DFT results

According to r2SCAN+D3(BJ)-ATM, Fr5CuO2Se in P4/mmm has an electron effective mass of 0.42 m_e.
At the WC level, Be2MgP2 in P-3m1, trigonal (remark: doubtful: it includes the strain energy of another functional's geometry) shows a formation energy of -0.52 eV/atom.
At the DFT (PBEsol) level, Pd8Te in I4/mmm, tetragonal (-1% uniaxial deformation along [001]) shows a density of states within about 0.2 eV of the Fermi level of 1.022 states/eV per atom, an energy relative to the unstrained cell of 0.302 meV/atom and a uniaxial stress, positive in tension of -0.695 GPa.
At the hybrid DFT (HSE06) level, ordered Ga0.25Al0.75P0.75Sb0.25 in Pmm2, orthorhombic shows a calculated band gap of 1.37 eV.
According to DFT (r2SCAN), SnZnPtRh in Pmmm, orthorhombic has a volume of 15.5 Å³/atom.
According to optB88-vdW, Ru3Rh2Ag in P3m1 has a formation energy of 0.15 eV/atom.
According to DFT (PBEsol), SnHf2 in I4/mmm, tetragonal (using the Ti2Sn cell parameters) has a resistivity at 300 K of 28.3 μΩ cm.
At the DFT (r2SCAN) level, Al5In in Pmmm, orthorhombic (remark: doubtful; without LO-TO splitting) shows a highest zone-center phonon of 316 cm-1.